{"formula": "L21 Ni2NbGa", "case": "(111) slab, no spin", "xc": "GGA-PBEsol", "work function [eV]": 4.84}
{"formula": "CuRhTe4", "sg": "P2/m", "case": "(100) slab", "xc": "r2SCAN+rVV10", "work function [eV]": 5.18}
{"formula": "Ir3Ge", "sg": "I4/mcm", "case": "(101) slab", "xc": "r²SCAN", "work function [eV]": 4.98}
{"formula": "KMo3Se3", "sg": "P6_3/m", "case": "(11-20) slab", "xc": "r²SCAN", "work function [eV]": 4.05}
{"formula": "KCu4Se3", "sg": "P4/mmm", "case": "(001) slab", "xc": "r²SCAN", "work function [eV]": 1.91}
{"formula": "Mg3In2Ge3", "sg": "Pnma", "case": "(100) slab", "xc": "GGA-PBEsol", "work function [eV]": 3.86}
{"formula": "Pd5HgSb", "sg": "P4/mmm", "case": "(112) slab", "xc": "r²SCAN", "work function [eV]": 4.81}
{"formula": "Pd7Te3", "sg": "C2/m", "case": "(11-2) slab", "xc": "r²SCAN", "work function [eV]": 4.72}
{"formula": "Y2Zr3Ge4", "sg": "Pnma", "case": "(010) surface", "xc": "r2SCAN+rVV10", "work function [eV]": 4.63}
{"formula": "ThNbGe2", "sg": "Pnma", "case": "(112) surface", "xc": "r2SCAN+rVV10", "work function [eV]": 4.07}
{"formula": "Ca5Rh14B10", "sg": "Fmmm", "case": "(011) slab", "xc": "r²SCAN", "work function [eV]": 3.84}
{"formula": "MgNiIn", "sg": "Fddd", "case": "(010) slab, no spin", "xc": "GGA-PBEsol", "work function [eV]": 3.81}
{"formula": "Ti4TaIr", "sg": "P4/mmm", "case": "(110) slab", "xc": "r²SCAN", "work function [eV]": 4.33}
{"formula": "Fe3Co", "sg": "P4/mmm", "case": "(112) slab", "xc": "r²SCAN", "work function [eV]": 4.23}
{"formula": "dizirconium silicide (Zr2Si)", "sg": "I4/mcm", "case": "(001) slab", "xc": "GGA-PBEsol", "work function [eV]": 4.32}
{"formula": "YNiGe2", "sg": "Cmcm", "case": "(110) slab, no spin", "xc": "r²SCAN", "work function [eV]": 3.41}
{"formula": "YRh2Sn", "sg": "I4/mmm", "case": "(213) slab", "xc": "r²SCAN", "work function [eV]": 3.32}
{"formula": "Sc5TeSe5", "sg": "C2/m", "case": "(010) surface", "xc": "r²SCAN", "work function [eV]": 3.37}
{"formula": "ZrCuZn5", "sg": "P4/mmm", "case": "(001) surface", "xc": "r²SCAN", "work function [eV]": 3.61}
{"formula": "KMg5Pt2", "sg": "Immm", "case": "(001) surface", "xc": "r2SCAN+rVV10", "work function [eV]": 2.81}
{"formula": "YCu4Al", "sg": "Cmmm", "case": "(131) slab", "xc": "r²SCAN", "work function [eV]": 3.99}
{"formula": "Sc3CuSi2", "sg": "Pnma", "case": "(102) slab", "xc": "r²SCAN", "work function [eV]": 3.07}
{"formula": "HfTiNbC3", "sg": "Imm2", "case": "(010) slab", "xc": "r²SCAN", "work function [eV]": 3.73}
{"formula": "MgPtSi", "sg": "Pnma", "case": "(210) surface", "xc": "r²SCAN", "work function [eV]": 4.33}